Calculated properties

DFT (PBEsol) predicts that InAlP2 [C2/m] has a DOS near E_F (about ±0.4 eV) of 0.429 states/eV per atom.